First-principles data

r²SCAN+rVV10 gives the (110) K3 S3 Sb1 surface in P2_13 a surface energy γ of 0.34 J m⁻².
r²SCAN+rVV10 gives the (001) Al1 As2 Ca3 Na1 Se2 surface in C2/c an ionization potential of 3.58 eV.
r2SCAN predicts that Ge1 Hf1 Ru2 in Fm-3m has a formation enthalpy of -0.69 eV/atom.
r2SCAN predicts that Al1 As2 Cs1 Se5 in P1 has an atomic volume of 31.8 Å3/atom.
r²SCANh gives Ge1 O6 Ta2 in C2/c an atomic volume of 12.5 Å3/atom.
r2SCAN gives Cu1 Ge1 Ni16 P1 Se1 Sn3 Te1 in I4mm a mean surface energy of the equilibrium morphology of 0.65 J m⁻², a fractional area of the dominant set of symmetry-equivalent faces on the Wulff polyhedron of 71 %, a Wulff shape flatness of 5.01, an elongation of the crystal's equilibrium form of 1, a Wulff crystal sphericity of 0.62 and a formation energy of a 5-nanometer particle of -0.119 eV/atom.
r2SCAN gives Ir7 Ni2 Rh3 Ta4 in P-4m2 an incompressibility of 314 GPa.
r2SCAN gives Ti4Co7Si4 in P-4m2 an incompressibility of 206 GPa.
r²SCAN+rVV10 predicts that O4 Ti1 Tl4 in C2 has an atomic volume of 18.7 Å3/atom.
r2SCAN gives the (0001) C5 Sn2 Zr6 surface in P-3m1 a surface energy γ of 0.92 J m⁻².
the study of a defect (r²SCAN+rVV10, against HSE06's band edges) predicts that the point defect Ni_Cu in Al1 Cu1 Mg2 Te4 in I-4 has a defect formation energy for a midgap Fermi level, minimized over the allowed atomic chemical potentials of 0.87 eV.
r²SCAN+rVV10 predicts that Ta3Se in P4/nmm has an incompressibility of 95 GPa.
r2SCAN gives O24 Ti7 Zr5 in Pc a total magnetic moment per atom of 0.00 μ_B/atom.
r²SCAN+rVV10 predicts that Ba2 Hf1 O6 Pd1 in Fm-3m has a formation enthalpy of -2.71 eV/atom.
BEEF-vdW, on RPBE's structures predicts that the (010) B1 C1 Ta1 Zr1 surface in Cmcm (slab: large) has a CO adsorption energy (BEEF-vdW) of -1.56 eV.
HSE06 predicts that Sc11Ga4SnO24 in P1 has a calculated band gap Eg of 2.45 eV.
r2SCAN gives Cu6 Ir1 O8 in P2/m an incompressibility of 63 GPa.
HSE06 gives Ga2 O3 in P-3m1 a calculated minimum direct band gap of 2.82 eV. Measurements on Ga2 O3 (β, monoclinic, C2/m) find a smallest direct gap of 4.76 eV.
G0W0 from r²SCAN predicts that Al4 B6 O15 in R3 has a one-shot GW band gap of 9.43 eV.
r2SCAN predicts that Ir2 Ru1 in P-3m1 has a total magnetic moment per atom of 0.00 μ_B/atom.
HSE06 predicts that As1 Au1 K2 Mg1 in P6_3/mmc has a calculated minimum direct band gap of 1.29 eV and a calculated Eg^SOC of 1.17 eV.
r²SCAN+U+rVV10 predicts that Cu1 O4 Re1 in P2_1/c has an atomic volume of 11.6 Å3/atom.
derived from HSE06, and from the study of self-trapping (r²SCAN, with the carrier's self-interaction removed), with any spin-orbit correction predicts that Ga18 Mg11 S36 in P1 has a calculated band gap (including any spin-orbit correction) minus the self-trapped hole level depth of 1.48 eV.
r2SCAN predicts that the (0001) C1 In1 Ta2 surface in P6_3/mmc has a surface energy γ of 1.03 J m⁻².